DFT results

Zr₂Se₃I (#11) by r²SCAN+rVV10 => formation energy -1.44 eV per atom
LaTiO₂N (lanthanum titanium oxynitride) (#24) by DFT (r2SCAN) => formation energy -2.99 eV per atom